Computed values

r2SCAN+U and HSE06 predicts that silver manganese fluoride (Ag2MnF5) (C2/c, no. 15) has an ε∞ of 2.76, an ε_ion of 4.61, a real part of the refractive index of 1.66, a birefringence Δn of 0.080, an optical reflectivity at photon energies below Eg of 0.062 and an electronic polarizability αe of 9.78 Å³ per formula unit.